{"formula": "VMnSi4", "sg": "C2/m", "xc": "r²SCAN", "net magnetization [T]": 0.11, "spin polarization of the density of states at the Fermi level [%]": -9}